Calculated properties

Na3Er2TmTe6 [C2/m] by r²SCAN+rVV10 → shortest Tm–Te distance 3.04 Å, shortest Er–Te distance 3.05 Å, shortest Na–Te distance 3.20 Å
cubic Laves phase LaAl2 [Fd-3m] by DFT-r2SCAN → shortest Al–Al distance 2.88 Å, shortest La–Al distance 3.37 Å
C20H28Br2N8 [P-1] by r²SCAN+rVV10 → shortest C–H distance 1.08 Å, shortest N–N distance 1.31 Å, shortest C–N distance 1.34 Å, shortest C–C distance 1.38 Å, shortest C–Br distance 1.97 Å
Ca2PbSi3O9 [P-1] by DFT-r2SCAN → shortest Si–O distance 1.60 Å, shortest Ca–O distance 2.30 Å, shortest Pb–O distance 2.30 Å
CmZnAl3 [I4mm] by DFT-r2SCAN → shortest Zn–Al distance 2.41 Å, nearest-neighbour distance d(Cm–Al) 3.17 Å
Ta2V4In3C3 [C2/c] by DFT-r2SCAN → shortest V–C distance 2.04 Å, shortest Ta–C distance 2.12 Å, shortest V–In distance 2.95 Å
SiSb2 [Pbam] by r²SCAN+rVV10 → shortest Si–Sb distance 2.57 Å
Fe5O4F8 [Cmmm] by r²SCAN+U → shortest Fe–O distance 1.85 Å, shortest Fe–F distance 1.91 Å